{"formula": "CH3CH2CH2* → CH3CHCH2* + H* on Mo(110)", "xc": "harmonic transition-state theory on optB88-vdW//rev-vdW-DF2", "remark": "the same calculation in rev-vdW-DF2 missed its lab check on barriers", "log10 of the forward rate constant in s⁻¹ at 200 °C": 11.0, "log10 of the forward rate constant in s⁻¹ at 300 °C": 11.4, "log10 of the forward rate constant in s⁻¹ at 400 °C": 11.6, "log₁₀(k_−1/s⁻¹), reverse step, per site with θ = 1 for each reacting adsorbate, T = 300 °C": 6.4}
{"formula": "reaction RuCp2* + H* → Ru(Cp)* + CpH* on Ru(0001) precovered with 7.5 H per nm²", "case": "1.59 nm² surface supercell", "xc": "harmonic transition-state theory on optB88-vdW//rev-vdW-DF2", "remark": "the same calculation in rev-vdW-DF2 missed its lab check on clean surfaces' barriers; the path may rise further; only an estimate, as no saddle converged; may be too fast, as any rise to the separated fragments isn't counted", "log10 of the forward reaction rate per site in s⁻¹ at unit coverages and 200 °C": -7.5, "log10 of the forward reaction rate per site in s⁻¹ at unit coverages and 300 °C": -3.9, "log10 of the forward reaction rate per site in s⁻¹ at unit coverages and 400 °C": -1.4}